Computed values

Compound  Symmetry  Functional  Calculated Eg^dir [eV]  Calculated band gap with SOC [eV]
C15H12AgF3N4O3S  P-1  HSE  4.01  3.96
K2Mg3O4  C2/c  HSE  4.60  4.56